Computed values

1. YbRuS3 (#62): HSE06 (remark: doubtful: it includes the strain energy of another functional's geometry) enthalpy of formation -0.9 eV per atom